{"formula": "amorphous InGaZnO4 cooled from the melt at 270 K/ps", "case": "Zn atom (bonded to 4 O at 1.93 to 2.12 Å), defect-free, quenched sample 6", "xc": "r²SCAN with semicore states", "remark": "such values missed their lab check; a learned potential made the glass", "quadrupole coupling C_Q of ⁶⁷Zn [MHz]": 25.4}